Calculated properties

PBEsol predicts that orthorhombic zirconium selenide (ZrSe) [Cmcm] has an electron-phonon coupling constant λ of 0.403 and an electron mean free path at 300 K of 10.19 nm.
r2SCAN gives cubic strontium zirconium fluoride (SrZrF₆) [Fm3̄m] a static relative permittivity of 5.1.
PBEsol gives monoclinic GaIn₃N₂Sb₂ [C2/m] (remark: without LO-TO splitting) a top zone-centre optical mode of 413 1/cm.
PBEsol gives Sr3Ag2Mg2P4 [P-3m1] (remark: without LO-TO splitting) a top zone-centre optical mode of 331 1/cm.
SOGGA11 gives monoclinic intermetallic FeRu₂Co₃Ga₆ [C2/m] an enthalpy of formation of -0.23 eV/atom.
r2SCAN predicts that tetragonal BaLiOH [P4/nmm] has an enthalpy of formation of -1.66 eV/atom.
r2SCAN gives Ti3IrGa5 [P-62m] (on the lattice of Zr3IrGa5) a calculated band gap of 0.00 eV.
HSE06 predicts that Pb2BiNbO6 [C2/m] has a calculated direct band gap of 2.867 eV.
rev-vdW-DF2 gives beta-MgCl2 [P-3m1] a lowest optical phonon frequency at Γ (imaginary shown as negative) of 156.8 1/cm, an average lattice thermal conductivity at 300 K of 6.635 W/mK, a κ_lat ⊥ c at 300 K of 9.222 W/mK and a Tr(κL)/3 at 300 K with zero isotopic mass variance of 6.776 W/mK.
HSE06 gives triclinic HfSnSiGeO₇ [P1] a lowest optical phonon frequency at Γ (imaginary shown as negative) of 60.89 1/cm.
r2SCAN predicts that zinc selenide (ZnSe) (+1% biaxial strain in the (110) plane) has an average lattice thermal conductivity at 300 K of 18.67 W/mK and a Tr(κL)/3 at 300 K with zero isotopic mass variance of 19.84 W/mK. Experiment gives unstrained ZnSe (cubic, F-43m) a thermal conductivity of 18 W/(m K) (single crystal).
MACE-MPA-0 (machine-learned potential) predicts that cubic intermetallic ZrAuCuSn [F4̄3m] has a lowest optical phonon frequency at Γ (imaginary shown as negative) of 86.06 1/cm.